{"compound": "monoclinic MnFe3Al", "space_group": "P21/c", "method": "DFT (r2SCAN)", "volume [Å³ per atom]": 13}
{"compound": "monoclinic BaUTe4", "space_group": "C2/m", "method": "r2SCAN+rVV10", "volume [Å³ per atom]": 35}
{"compound": "RbCaBr3", "space_group": "Pnma", "method": "r2SCAN+rVV10", "volume [Å³ per atom]": 34}
{"compound": "Ga2SiF6", "space_group": "Fm-3m", "method": "DFT (r2SCAN)", "volume [Å³ per atom]": 15}
{"compound": "orthorhombic ScAu2In2", "space_group": "Pmmn", "method": "DFT (r2SCAN)", "volume [Å³ per atom]": 22}
{"compound": "tetragonal YCoCuSi2", "space_group": "I-4m2", "method": "DFT (r2SCAN)", "volume [Å³ per atom]": 15}
{"compound": "triclinic C13H14N6O3", "space_group": "P-1", "method": "r2SCAN+rVV10", "volume [Å³ per atom]": 10}
{"compound": "monoclinic Tl3Ce2MnSe6", "space_group": "C2/m", "method": "r2SCAN+rVV10", "volume [Å³ per atom]": 28}